r2SCAN+rVV10 predicts that the band of the torsion of CH3 bonded to C (mixed with the motion of the slab's own bonds; one mode per cell) at the reacting site after the step ZnEt2 → ZnEt* + Et* on ruthenium(0001) carrying a quarter monolayer of oxygen in hcp hollows, (2×2) (1.0 nm² supercell) (remark: the product may have lower forms) has an assigned motion's contribution to the vibrational band of 46 %.
r2SCAN+rVV10 predicts that the band of the Hf-O stretch of OH bonded to Hf (one mode per cell) at the reacting site after the step Hf-O-H* + Hf(NMe2)4 → Hf-O-Hf(NMe2)3* + HNMe2 (earlier: HfCl4 binds at O-H and loses Cl as HCl, then H2O replaces the grafted group's Cl with OH, releasing HCl (three times)) on α-cristobalite SiO2(101) with 4.9 single silanols per nm² (1.6 nm² cell) (remark: the product may have lower forms; less sure, as it couples to atoms that were held) has an assigned motion's contribution to the vibrational band of 63 %.
r2SCAN+rVV10 predicts that the band of the symmetric Hf-O stretch of OH bonded to two Hf (mixed with the bend of OH bonded to two Hf; one mode per cell) at the reacting site after the step OH* + MeSO3H → O3SMe* + H2O on hydroxylated monoclinic HfO2(-111), with 2.3 terminal OH and 2.3 bridging OH per nm² (1.3 nm² cell) (remark: the product may have lower forms; less sure, as it couples to atoms that were held) has an assigned motion's contribution to the vibrational band of 60 %.